HSE06 run on KTl2UCl6 in C2/m finished: max. abs. magnetic moment per U atom (within atomic spheres) = 2.71 μB
HSE06 run on V3SCl7 in Cm finished: max. abs. magnetic moment per V atom (within atomic spheres) = 1.72 μB
HSE06 run on monoclinic MnZnGe2O6 in C2/c, #15 finished: max. abs. magnetic moment per Mn atom (within atomic spheres) = 4.26 μB
HSE06 run on rhombohedral AuNiTe2 in R-3m, #166 finished: max. abs. magnetic moment per Ni atom (within atomic spheres) = 1.05 μB
HSE06 run on triclinic MoSnF6 in P-1, #2 finished: max. abs. magnetic moment per Mo atom (within atomic spheres) = 1.10 μB
HSE06 run on tetragonal Mn2Ba3O5F2 in I4/mmm, #139 finished: max. abs. magnetic moment per Mn atom (within atomic spheres) = 3.30 μB
HSE06 run on Ba3FeO5 in Pnma finished: max. abs. magnetic moment per Fe atom (within atomic spheres) = 2.97 μB, max. abs. magnetic moment per O atom (within atomic spheres) = 0.16 μB
HSE06 run on TlMnBr4 in P-1 finished: max. abs. magnetic moment per Mn atom (within atomic spheres) = 3.98 μB
HSE06 run on Na3MoF6 in P21/c finished: max. abs. magnetic moment per Mo atom (within atomic spheres) = 1.74 μB
HSE06 run on tetragonal Cu2PbTlF8 in I-4, #82 finished: max. abs. magnetic moment per Cu atom (within atomic spheres) = 0.69 μB, max. abs. magnetic moment per Tl atom (within atomic spheres) = 0.16 μB
HSE06 run on rhombohedral Sr3Fe2Se6O18 in R-3c, #167 finished: max. abs. magnetic moment per Fe atom (within atomic spheres) = 4.09 μB
HSE06 run on Ba4Fe3O10 in I4/mmm finished: max. abs. magnetic moment per Fe atom (within atomic spheres) = 3.79 μB